Task: estimate the HSE06 on r²SCAN geometries result for a Ga atom (bonded to 4 O at 1.79 to 1.91 Å) in amorphous Ga-Zn oxide (Ga:Zn = 5:1) (defect-free, quenched sample 3) (remark: such values missed their lab check; a learned potential made the glass).
Answer: quadrupole coupling C_Q of ⁷¹Ga -24.7 MHz